Calculated properties

| Compound | Symmetry | Case | Method | Result |
|---|---|---|---|---|
| orthorhombic MnPt<sub>4</sub>Co<sub>2</sub>Ni<sub>2</sub> | Immm, #71 | - | r²SCAN | mean distance from Co to its 12 nearest neighbours 2.635 Å |
| orthorhombic Hf<sub>2</sub>Ga<sub>2</sub>Al | Fdd2, #43 | (100) surface, film thickness 11.6 Å | r²SCAN | density of states within about 0.2 eV of the Fermi level 0.532 states/eV per atom |
| monoclinic Sc<sub>6</sub>SiSe<sub>5</sub> | C2/m, #12 | (010) surface, film thickness 17.2 Å | HSE06 | calculated band gap 0.00 eV |
| monoclinic Nb<sub>2</sub>W<sub>2</sub>S<sub>5</sub>Se<sub>3</sub> | Cm, #8 | - | HSEsol+SOC | density of states within about 0.4 eV of the Fermi level 0.286 states/eV per atom |
| orthorhombic Pt<sub>2</sub>PdAl | Fmmm, #69 | - | HSEsol | density of states within about 0.4 eV of the Fermi level 0.411 states/eV per atom |
| tetragonal Fe<sub>2</sub>CoPd<sub>9</sub> | P4/mmm, #123 | Au at the Pd position (site 1 of 4), 1 in every 36 substituted | r²SCAN | spin polarisation near the Fermi level -45.19 %; net spin moment of the cell 47.33 μB; largest spin moment on one atom 3.582 μB |
| cubic BaScO<sub>3</sub> | Pm-3m, #221 | Bi at the Sc position, 1 in every 8 substituted | PBEsol | substitution energy 3.65 eV |
| rhombohedral InAl<sub>2</sub>N<sub>3</sub> | R3, #146 | - | r²SCAN | lattice constant a 5.623 Å; lattice constant c 15.80 Å |